r²SCAN+rVV10 predicts that tetragonal (P42/nmc) Hf0.5Zr0.5O2 with La on 12.5% of the cation sites and Ta on 12.5% of the cation sites (stress-free, one quasi-random Hf12Zr12La4Ta4O64 cell) (remark: the tetragonal cell is distorted, and is tetragonal only on average) has an effective coordination number of La of 7.8, a mean bond length of La of 2.431 Å, an effective coordination number of Hf of 6.8, a mean bond length of Hf of 2.149 Å, an effective coordination number of Zr of 6.6 and a mean bond length of Zr of 2.148 Å.

r²SCAN+rVV10 predicts that polar orthorhombic (Pca21) Hf0.5Zr0.5O2 with La on 12.5% of the cation sites and compensating vacancies on 3.12% of the O sites ((001) film, equibiaxial strain +2%, one SQS realization, cell contents Hf14Zr14La4O62) (remark: the polar phase is strongly distorted) has an effective coordination number of La of 7.1, a mean bond length of La of 2.445 Å, an effective coordination number of Hf of 6.4, a mean bond length of Hf of 2.140 Å, an effective coordination number of Zr of 6.1 and a mean bond length of Zr of 2.138 Å.

r²SCAN+rVV10 predicts that t-Hf0.5Zr0.5O2 (space group P42/nmc) co-doped with 3.12% La and 3.12% Y on cation sites plus 1.56% compensating V_O per O site (cell and ions relaxed to zero stress, single Hf15Zr15LaYO63 SQS cell) (remark: the tetragonal cell is distorted, and is tetragonal only on average) has an effective coordination number of La of 7.4, a mean bond length of La of 2.442 Å, an effective coordination number of Hf of 6.4, a mean bond length of Hf of 2.128 Å, an effective coordination number of Zr of 6.6 and a mean bond length of Zr of 2.149 Å.

r²SCAN+rVV10 gives tetragonal (P42/nmc) ZrO2 with La on 6.25% of the cation sites and H on 3.12% of the anion sites (stress-free, one quasi-random Zr30La2O62H2 cell) an effective coordination number of La of 7.8, a mean bond length of La of 2.406 Å, an effective coordination number of Zr of 6.6, a mean bond length of Zr of 2.150 Å, an effective coordination number of O of 3.3 and a mean bond length of O of 2.161 Å.

r²SCAN+rVV10 predicts that Ruddlesden-Popper Sr3Ti2O7 with 1 Sr replaced by La and 1 Ti replaced by Sc per 2 formula units (stress-free P1 structure, lowest-energy arrangement identified) (remark: not checked against measurements) has an effective coordination number of La of 7.2, a largest displacement of La from its ideal site of 0.13 Å, a mean bond length of Ti of 1.944 Å, a shortest bond of Ti of 1.845 Å, an effective coordination number of Ti of 5.7 and a largest displacement of Ti from its ideal site of 0.16 Å.

r²SCAN+rVV10 predicts that lanthanum-doped tetragonal Hf0.5Zr0.5O2 (space group P42/nmc) with La on 6.25% of its cation sites and compensating vacancies on 1.56% of its O sites (in-plane lattice fixed to the polar phase's (111) plane at -2% biaxial strain, most stable orientation of this phase, one Hf15Zr15La2O63 special quasirandom structure) (remark: the tetragonal cell is distorted, and is tetragonal only on average) has an effective coordination number of La of 7.4, a mean bond length of La of 2.435 Å, an effective coordination number of Hf of 6.5, a mean bond length of Hf of 2.127 Å, an effective coordination number of Zr of 6.4 and a mean bond length of Zr of 2.134 Å.